Calculated properties

r2SCAN gives HfAl2Si in Cmcm, No. 63 an electron-phonon mass enhancement parameter λ of 0.319 and an electron mean free path (EMFP) at room temperature of 9.857 nm.
PBEsol gives NiInSn in I4/mmm an enthalpy of formation of -0.15 eV per atom.
PBEsol gives Pd2P4S11O in P2 a directionally averaged hole effective mass (harmonic mean) of 0.944 mₑ, a GH of 12.12 GPa, a Hill-averaged Young's modulus of 30.81 GPa, a highest Gamma-point phonon wavenumber of the calculated cell of 695.9 1/cm, a ν_VRH of 0.271 and a vL (polycrystal) of 3.514 km/s.
N12 predicts that Au2SbTe in Cm, No. 8 has an electronic density of states near the Fermi level (within about 0.4 eV) of 0.444 states/eV per atom.
MACE-MPA-0 (machine-learned potential) gives GaAl5N5P in P3m1, No. 156 a lowest zone-centre optic mode frequency (negative when imaginary) of 73.21 1/cm.
PBEsol predicts that In5PN2Sb2 in C2/m, No. 12 has a lowest zone-centre optic mode frequency (negative when imaginary) of -43.36 1/cm.
SevenNet-l3i5 (machine-learned potential) gives CuZnHgBS4 in I-4, No. 82 an incompressibility of 72 GPa.
BEEF-vdW predicts that Zn3SSe2 in Immm, No. 71 has an electronic density of states near the Fermi level (within about 0.2 eV) of 0.263 states/eV per atom.
optPBE-vdW gives NaAuBaTe2 in P2/c, No. 13 an enthalpy of formation of -1.08 eV per atom.
r2SCAN+SOC gives TiW2RuN4 in P-3m1, No. 164 an electronic density of states near the Fermi level (within about 0.2 eV) of 0.614 states/eV per atom.
HSE06 gives CoRh3O8 in R-3m (remark: doubtful: it includes the strain energy of another functional's geometry) an enthalpy of formation of -0.55 eV per atom.
PET-MAD-S 1.6+D3(BJ) (machine-learned potential) predicts that KMg4PAs2 in P4/mmm, No. 123 has a lowest zone-centre optic mode frequency (negative when imaginary) of 60.54 1/cm, an average κL at room temperature of 3.049 W m⁻¹ K⁻¹, a phonon thermal conductivity perpendicular to the c-axis at room temperature of 4.053 W m⁻¹ K⁻¹, a c-axis lattice thermal conductivity at room temperature of 1.040 W m⁻¹ K⁻¹ and an isotropic average of the lattice thermal conductivity tensor at room temperature in the absence of isotopic disorder of 3.120 W m⁻¹ K⁻¹.